Computed values

Formula  Space group  Case  Functional  Remark  Result  experiment
KNaBa2Br6  R3  -  PBEsol  -  Hill shear modulus 4.63 GPa; Young's modulus (Voigt–Reuss–Hill average) 12.57 GPa; elastic stiffness coefficient c11 23.19 GPa; elastic stiffness coefficient c12 14.69 GPa; elastic stiffness coefficient c13 11.50 GPa  -
hexagonal IrRbTe₂  P6₃/mmc, hexagonal  -  MACE-MPA-0+D3(BJ) (machine-learned potential)  -  elastic stiffness coefficient c44 22.25 GPa; Poisson's ratio (Voigt–Reuss–Hill average) 0.292; longitudinal acoustic velocity (polycrystalline average) 3.293 km s⁻¹; transverse acoustic velocity vT in polycrystalline form 1.784 km s⁻¹; Debye temperature (elastic) 193.6 K  -
tetragonal TiZrSi  I4/mmm, tetragonal  biaxially strained by +2.4% in the (001) plane  PET-OMat-S (machine-learned potential)  -  atomic volume 18.2 A^3/atom  -
tetragonal Cu₃Ag₅  P4/mmm, tetragonal  -  PET-OMat-S (machine-learned potential)  without LO-TO splitting  top zone-centre optical mode 210 cm⁻¹  -
tetragonal ZnNiIrTa  I4̄m2, tetragonal  -  LDA  -  near-Fermi-level density of states (DOS, window half-width ≈ 0.2 eV) 0.464 states/eV per atom; avg. Fermi velocity vF 1.934 10⁵ m/s  -
HgHfPd  P4/nmm  -  PBEsol  without LO-TO splitting  top zone-centre optical mode 171 cm⁻¹  -
orthorhombic Li₂KF₃  Immm, orthorhombic  -  BLYP  -  atomic volume 12.3 A^3/atom  -
hexagonal Al₃Ga₂PdMg₃  P6̄2m, hexagonal  -  PBEsol  -  ΔEf -0.33 eV/atom  -
cubic HfSrF₆  Fm3̄m, cubic  -  r2SCAN  -  ρ_calc 3.658 g/cm3; mean nearest-neighbor separation 2.054 angstrom; a-axis lattice constant 8.837 angstrom; mean bond length between the Sr site and its 6 nearest neighbours 2.416 angstrom  -
monoclinic Al₂In₂N₃As  Cm, monoclinic  -  LDA  -  atomic volume 15.2 A^3/atom  -
tetragonal GaAuSr₄  P4/mmm, tetragonal  -  PBEsol  -  electrical resistivity at 300 K 35.0 μΩ cm  -
cubic Fe₇Mn  Fm3̄m, cubic  -  LDA  doubtful  ΔEf -0.09 eV/atom  -
TaNbAu8  Cmmm  -  PET-OMAD-S (machine-learned potential)  -  ΔEf -0.10 eV/atom  -
tetragonal Ge₅S₂Se₃  I4/mmm, tetragonal  -  MACE-MPA-0 (machine-learned potential)  -  lowest ω_opt(Γ) (< 0 if imaginary) -110.8 cm⁻¹  -
monoclinic Pb₂AgCuN₂O₂  Pm, monoclinic  -  PBEsol+D3(BJ)  -  near-Fermi-level density of states (DOS, window half-width ≈ 0.2 eV) 0.206 states/eV per atom  -
hexagonal Al₂Pt₄HfY  P6̄m2, hexagonal  -  PET-OMat-S (machine-learned potential)  -  bulk modulus 146 GPa  -
cubic Cr₃Si  Fm3̄m, cubic  +1.6% strain applied along the [001] axis  PBEsol+DMFT  -  largest persistent d-electron local moment in the paramagnet 0.652 μ_B; maximum instantaneous local moment of a d shell 2.118 μ_B; effective mass enhancement 1.648  -
triclinic HfMnF₆  P1̄, triclinic  -  vdW-DF2  -  largest single-site spin moment (m_max) 4.572 μ_B  -
monoclinic VCdCaO₄  Cm, monoclinic  -  LDA  doubtful: it includes the strain energy of another functional's geometry  ΔEf -2.23 eV/atom  -
Na2TlInBr4  P2/m  +3% uniaxial strain along [100]  HSE06  without LO-TO splitting  top zone-centre optical mode 140 cm⁻¹  -
cubic Mg₄SSe₃  Pm3̄m, cubic  -0.5% strain applied along the [001] axis  PBEsol  -  lowest ω_opt(Γ) (< 0 if imaginary) 79.49 cm⁻¹; mean clamped-ion dielectric constant 6.389; polarization-averaged long-wavelength refractive index 2.528  -
hexagonal BeNaP  P6̄m2, hexagonal  -  HSE06  -  a-axis lattice constant 3.659 angstrom; cell length c 4.489 angstrom; ρ_calc 2.010 g/cm3; mean nearest-neighbor separation 2.436 angstrom  -
tetragonal NiCoLaAs₂  I4̄m2, tetragonal  -3% strain applied along the [001] axis  optB86b-vdW  -  near-Fermi-level density of states (DOS, window half-width ≈ 0.2 eV) 0.874 states/eV per atom; spin polarization P close to the Fermi level -35.81 %; largest single-site spin moment (m_max) 0.371 μ_B; strain energy per atom 3.344 meV/atom; σ_uniaxial (tensile > 0) -2.369 GPa  -
monoclinic NiCo₂Ru₂  P2/m, monoclinic  biaxially strained by -1% in the (001) plane  CHGNet 0.3.0 (machine-learned potential)  -  atomic volume 12.2 A^3/atom  -
rhombohedral Mo₃Nb₂  R3̄m, rhombohedral  -  r2SCAN+SOC  -  near-Fermi-level density of states (DOS, window half-width ≈ 0.2 eV) 0.523 states/eV per atom  -
tetragonal Ba₄Ge₃O₁₀  I4/mmm, tetragonal  +0.75% strain applied along the [110] axis  PET-MAD-S 1.6+D3(BJ) (machine-learned potential)  -  strain energy per atom 0.575 meV/atom; σ_uniaxial (tensile > 0) 1.905 GPa  -
cubic IrNiHf₂  Fm3̄m, cubic  -  WC  doubtful  avg. Fermi velocity vF 4.464 10⁵ m/s  -
delafossite AlCuO₂  R3̄m, rhombohedral  biaxially strained by +1.5% in the (101̄0) plane  PET-OMat-S (machine-learned potential)  -  lowest ω_opt(Γ) (< 0 if imaginary) 149.9 cm⁻¹; average lattice thermal conductivity at 300 K 40.80 W/mK; basal-plane (⊥ c) lattice thermal conductivity at T = 300 K 34.84 W/mK; κL along the c axis at 300 K 52.70 W/mK; average lattice thermal conductivity of the isotopically pure crystal at 300 K 41.23 W/mK  unstrained AlCuO2 (delafossite, R-3m): thermal conductivity 3.5 W/(m K) (298 K), thermal conductivity 3.5 W/(m K) (298 K, bulk material)
orthorhombic Mg₃CdS₃Se  Pmm2, orthorhombic  -  WC  -  electron band mass 0.21 mₑ  -
orthorhombic PdAgNb₄  Cmmm, orthorhombic  -  HSE06  -  calculated electronic band gap 0.00 eV  -
chalcopyrite CdSnP2  I-42d  +4.5% shear strain between [110] and [001]  PBEsol  -  calculated electronic band gap 0.23 eV  unstrained CdSnP2 (chalcopyrite, I-42d): band gap 1.17 eV
RbCdSbBr2Cl4  C2  -  r2SCAN  -  average distance from Cl to its 2 nearest neighbors 2.654 angstrom; average distance from Br to its 2 nearest neighbors 2.815 angstrom  -